First-principles data

interstitial H in amorphous InGaZnO4 of low density (4.75 g/cm³), 168-atom sample no. 1 by DD-PBE0 (remark: a learned potential made the glass; the activation energy is too high, to judge by measurements) -> long-range migration barrier from the lowest-energy site, charge state +1 1.26 eV
oxygen vacancy in amorphous mixed In–Zn oxide, metal ratio In:Zn = 2:1, 168-atom sample no. 8 by DD-PBE0 (remark: a learned potential made the glass; not checked against measurements; the highest saddle's energy is only estimated; corrected for the glass's own relaxation) -> long-range migration barrier from the lowest-energy site, charge state +2 1.48 eV
V_O defect in amorphous In-Ga-Zn oxide, In/Ga/Zn = 1/3/6, 154-atom sample no. 3 by HSE06 (relaxed in HSE06) (remark: a learned potential made the glass; not checked against measurements) -> long-range migration barrier from the lowest-energy site, charge state +2 1.51 eV
oxygen vacancy in amorphous mixed In–Ga oxide, metal ratio In:Ga = 1:5, 180-atom sample no. 2 by HSE06 (relaxed in HSE06) (remark: a learned potential made the glass; not checked against measurements) -> long-range migration barrier from the lowest-energy site, charge state +2 1.46 eV
oxygen vacancy in amorphous mixed In–Zn oxide, metal ratio In:Zn = 1:3, mean over samples by r2SCAN (remark: a learned potential made the glass; not checked against measurements) -> long-range migration barrier from the lowest-energy site, charge state +2 1.26 eV